Computed values

According to r²SCAN, the (100) surface of PtNi3 (space group I4/mmm) (7.2 Å film) has a magnetic moment of 0.7 μ_B/atom.
According to AM05, CoPt$_5$Ni$_4$ (space group P4/mmm) has a magnetic moment of 0.6 μ_B/atom.
At the HSE03 level, Sc$_3$Mn$_2$PdGe$_3$ (space group Amm2) (remark: not the ground state) shows a magnetic moment of 0.9 μ_B/atom.
At the r²SCAN level, Fe3CoNi2Ge3 (space group Amm2) shows a magnetic moment of 0.9 μ_B/atom.